Computed values

Within PET-OMAD-S (machine-learned potential), a (100) slab of ordered Si<sub>0.5</sub>Ge<sub>0.5</sub>O<sub>2</sub> (P2<sub>1</sub>, No. 4) (4.4 Å slab) is found to have an E<sub>surf</sub> of 0.47 J/m^2. Within LDA+U, a (100) slab of Sr<sub>2</sub>ZrTiO<sub>6</sub> (I4/m, No. 87) (8.3 Å slab) (remark: doubtful: it includes the strain energy of another functional's geometry) is found to have an E<sub>surf</sub> of 1.54 J/m^2. Within PBE, a (100) slab of YPt<sub>2</sub>Ga<sub>2</sub> (I4/mmm, No. 139) (8.3 Å slab) is found to have an E<sub>surf</sub> of 1.26 J/m^2. Within PBE, a (100) slab of YIrCoSi<sub>2</sub> (I-4m2, No. 119) (6.0 Å slab) is found to have an E<sub>surf</sub> of 2.07 J/m^2. Within r2SCAN, a (100) slab of PtPdSi (C2/m, No. 12) (13.1 Å slab) (remark: doubtful: it includes the strain energy of another functional's geometry) is found to have an E<sub>surf</sub> of 1.24 J/m^2. Within PBEsol, the (100) surface of Zr2SiGe (Pmn21) (5.7 Å film) is found to have an E<sub>surf</sub> of 1.88 J/m^2. A (001) slab of AuSn<sub>2</sub>Sb<sub>2</sub> (C2/c, No. 15) (6.5 Å slab) was studied in PBEsol, where its E<sub>surf</sub> equals 0.40 J/m^2. Within r2SCAN, a (0001) slab of trigonal Te (P3<sub>1</sub>21, No. 152) (6.0 Å slab) is found to have an E<sub>surf</sub> of 0.29 J/m^2. Within SevenNet-0 (machine-learned potential), a (11-20) slab of wurtzite InSb (9.4 Å slab) is found to have an E<sub>surf</sub> of 0.29 J/m^2. Within PET-OMat-S (machine-learned potential), the (10-10) surface of RbC8 (P6/mmm) (4.3 Å film) is found to have an E<sub>surf</sub> of 1.99 J/m^2. Within LAK, a (100) slab of CaMnO<sub>3</sub> (Pnma, No. 62) (10.6 Å slab) (remark: not the ground state; doubtful: it includes the strain energy of another functional's geometry) is found to have an E<sub>surf</sub> of 1.30 J/m^2. A (110) slab of zinc-blende GaAs (F-43m, No. 216) (10.0 Å slab) was studied in bond-order (force field), where its E<sub>surf</sub> equals 1.09 J/m^2. Experiment gives it a surface energy of 0.73 J/m² (single crystal, (110) face, indentation bend fracture). A (11-20) slab of ordered InP<sub>0.8</sub>As<sub>0.2</sub> (R3m, No. 160) (4.2 Å slab) was studied in AM05 (remark: doubtful: it includes the strain energy of another functional's geometry), where its E<sub>surf</sub> equals 0.48 J/m^2. A (010) slab of Ru<sub>2</sub>Pt (Immm, No. 71) (3.8 Å slab) was studied in LDA+SOC (remark: doubtful: it includes the strain energy of another functional's geometry), where its E<sub>surf</sub> equals 3.28 J/m^2. A (001) slab of rock-salt SrS (Fm-3m, No. 225) (14.8 Å slab) was studied in PBE (remark: doubtful: it includes the strain energy of another functional's geometry), where its E<sub>surf</sub> equals 0.35 J/m^2. A (010) slab of CaSn (Cmcm, No. 63) (11.3 Å slab) was studied in LDA, where its E<sub>surf</sub> equals 0.51 J/m^2.